Cl4CsK2Tl (space group P2/m) by HISS → mean electron mass 0.69 electron masses
GaIn3P3Sb (space group R3m) by r²SCAN+SOC (remark: doubtful: the gap is so narrow that the bands may be inverted) → mean electron mass 0.05 electron masses
Ag2GaInSeTe3 (space group P1) by r²SCAN → mean electron mass 0.07 electron masses
elpasolite AlF6NaRb2 (space group Fm-3m) by GGA-PBEsol → mean electron mass 0.49 electron masses
As3B7P2Sb2 (space group R3m) by r²SCAN → mean electron mass 0.32 electron masses
BiCs2K2PZn (space group R3m) by rSCAN → mean electron mass 0.25 electron masses
AgAl3P2Se2 (space group P-4m2) by GGA-PBEsol → mean electron mass 0.39 electron masses
SrCdSbH (space group P3m1) by LDA → mean electron mass 0.24 electron masses